At the r2SCAN meta-GGA level, the Yb-Ga-Sn compound YbGaSn (P6$_{3}$/mmc) shows an electron-phonon resistivity at 300 K of 33.9 uOhm cm. At the r2SCAN meta-GGA level, Sc$_{3}$Be$_{2}$Si$_{2}$As (R-3m) shows an electron-phonon resistivity at 300 K of 18.3 uOhm cm. According to r2SCAN meta-GGA, ScTiRuB2 (Pmc21) has an electron-phonon resistivity at 300 K of 19.2 uOhm cm. At the DFT (PBEsol) level, the calcium iridium germanide CaIr$_{2}$Ge$_{2}$ (I4/mmm) shows an electron-phonon resistivity at 300 K of 15.9 uOhm cm. At the r2SCAN meta-GGA level, TiAl3-type TaPd$_{3}$ shows an electron-phonon resistivity at 300 K of 9.8 uOhm cm. At the r2SCAN meta-GGA level, Th3Ge2 (P4/mbm) shows an electron-phonon resistivity at 300 K of 63.1 uOhm cm. According to r2SCAN meta-GGA, the lanthanum ruthenium silicide LaRu$_{2}$Si$_{2}$ (I4/mmm) has an electron-phonon resistivity at 300 K of 16.7 uOhm cm. As measured, NbN (cubic, Fm-3m) has a resistivity of 58 μΩ cm. According to DFT (PBEsol), delta′-niobium nitride (P6$_{3}$/mmc) has an electron-phonon resistivity at 300 K of 14.6 uOhm cm. At the r2SCAN meta-GGA level, the Ti-Ga compound TiGa$_{2}$ (Cmmm) shows an electron-phonon resistivity at 300 K of 20.9 uOhm cm. At the r2SCAN meta-GGA level, ordered Mg$_{0.4}$Zn$_{0.6}$Pd (Cmmm) shows an electron-phonon resistivity at 300 K of 4.8 uOhm cm. According to DFT (PBEsol), the lithium palladium hydride LiPd$_{3}$H$_{2}$ (Cmmm) has an electron-phonon resistivity at 300 K of 13.0 uOhm cm. At the r2SCAN meta-GGA level, the Lu-Cd compound LuCd$_{3}$ (Cmcm) shows an electron-phonon resistivity at 300 K of 14.3 uOhm cm. At the r2SCAN meta-GGA level, ThSi (Fm-3m) shows an electron-phonon resistivity at 300 K of 31.2 uOhm cm. At the DFT (PBEsol) level, Ta3W2Ir (P-3m1) shows an electron-phonon resistivity at 300 K of 12.6 uOhm cm. According to DFT (PBEsol), the barium gallium silicide Ba$_{2}$GaSi$_{3}$ (P3m1) has an electron-phonon resistivity at 300 K of 53.3 uOhm cm. At the DFT (PBEsol) level, PdPtTe2 (R3m) shows an electron-phonon resistivity at 300 K of 15.1 uOhm cm. According to r2SCAN meta-GGA, the Ca-Pt-Cd compound Ca$_{2}$Pt$_{2}$Cd (Immm) has an electron-phonon resistivity at 300 K of 10.8 uOhm cm. At the r2SCAN meta-GGA level, the scandium titanium aluminum boride ScTiAlB$_{2}$ (Amm2) shows an electron-phonon resistivity at 300 K of 25.4 uOhm cm. According to DFT (PBEsol), the yttrium aluminum carbide YAlC (Cmcm) has an electron-phonon resistivity at 300 K of 20.7 uOhm cm. According to DFT (PBEsol), the thorium platinum silicide ThPtSi (I4$_{1}$md) has an electron-phonon resistivity at 300 K of 101.6 uOhm cm. According to r2SCAN meta-GGA, the barium magnesium silver germanide BaMg$_{2}$Ag$_{4}$Ge$_{2}$ (P4/mmm) has an electron-phonon resistivity at 300 K of 17.0 uOhm cm. As measured, VB2 (P6/mmm) has a resistivity of 16 μΩ cm (AlB2 type, 293 K). According to r2SCAN meta-GGA, AlB2-type vanadium diboride (P6/mmm) has an electron-phonon resistivity at 300 K of 8.0 uOhm cm. At the DFT (PBEsol) level, the Ni-Zn compound Ni$_{2}$Zn$_{3}$ (P4/m) shows an electron-phonon resistivity at 300 K of 7.7 uOhm cm. According to r2SCAN meta-GGA, the lanthanum palladium beryllium carbide LaPd$_{2}$Be$_{2}$C (I4/mmm) has an electron-phonon resistivity at 300 K of 10.8 uOhm cm.